{"formula": "aqueous cleavage of the Si-O bond of SiF-O at a corner of the cube Si8O12, whose other corners bear H (a cluster model of SiO2) by HF2⁻", "case": "3 further explicit waters, etchant at 1 mol/L, an alternative to the lowest path found, associative path", "xc": "ωB97M-V/SMD//B3LYP-D4", "remark": "this method missed its lab check", "Gibbs energy barrier at 25 °C (largest rise from the reactants or any minimum reached first) [kJ/mol]": 51.2}